Calculated properties

Formula  Symmetry  Case  Functional  Remark  Interaction energy of the pair (negative for attraction) [eV]
H4Mn2P2SO9  No. 1  far pair  PBEsol  not the ground state; doubtful: the reference from which the result counts may be unsound  0.359
Mg5PbGe6O18  No. 1  close pair  HSE06  doubtful: the reference from which the result counts may be unsound  -1.304
Sn3Bi12S19Cl2  No. 157  far pair  LDA  doubtful: it includes the strain energy of another functional's geometry  0.379
ZnTa2SO5  P1  middle pair  PBEsol  doubtful: the reference from which the result counts may be unsound  0.122